Compound; Space group; Functional; Bulk modulus B [GPa]
ScSeS; P2_1/c; r²SCAN; 81